First-principles data

| compound | case | method | result |
|---|---|---|---|
| [PtCl(OH)3]²⁻ dianion in the aqueous phase | sq. planar, 2S + 1 = 1 | ωB97M-V/SMD//B3LYP-D4 with no outer waters | E_HOMO -7.667 eV; lowest unoccupied MO energy (orbital may be spatially diffuse) 1.001 eV; solvation energy ΔE_solv in implicit solvent -882.3 kJ mol⁻¹; dipole moment relative to the centre of mass 1.92 D |
| [Mn(C3H2O4)(OH)(H2O)3]⁻ in aqueous solution | trigonal bipyramidal, sextet, ligand bound by 1 carboxyl O; ligand, in any protonation state: malonate | ωB97M-V/SMD//B3LYP-D4 with no outer waters | E_HOMO -8.732 eV; lowest unoccupied MO energy (orbital may be spatially diffuse) 0.652 eV; solvation energy ΔE_solv in implicit solvent -384.5 kJ mol⁻¹; dipole moment relative to the centre of mass 20.57 D |
| uncharged aqueous species [Hf(C8H4O4)(OH)2(H2O)3] | distorted pentagonal bipyramidal, singlet, ligand bound by 2 carboxyl O; ligand, in any protonation state: phthalate | ωB97M-V/SMD//B3LYP-D4 with no outer waters | E_HOMO -9.526 eV; lowest unoccupied MO energy (orbital may be spatially diffuse) 0.376 eV; solvation energy ΔE_solv in implicit solvent -208.3 kJ mol⁻¹; net dipole moment 13.65 D |
| [Zn(C2H8N2)3]²⁺ complex in water | octahedral, singlet, ligand bound by 6 amine N; ligand, in any protonation state: ethylenediamine | ωB97M-V/SMD//B3LYP-D4 with no outer waters | E_HOMO -9.403 eV; lowest unoccupied MO energy (orbital may be spatially diffuse) 0.669 eV; solvation energy ΔE_solv in implicit solvent -728.4 kJ mol⁻¹; dipole moment relative to the centre of mass 0.01 D |